DFT results

When bromine substituting for oxygen (next to 2 Ta and 1 W) in TaWO4 [Cmmm, orthorhombic] (25% Br doping) is calculated with GGA-PBEsol, the near-Fermi-level density of states (DOS, window half-width ≈ 0.4 eV) is 0.417 states/eV per atom.
When MnFe2Co [P2/m, monoclinic] is calculated with GGA-PBE, the near-Fermi-level density of states (DOS, window half-width ≈ 0.4 eV) is 1.185 states/eV per atom, the spin polarization near the Fermi level is 23.05 % and the maximum local spin moment is 2.299 μ_B.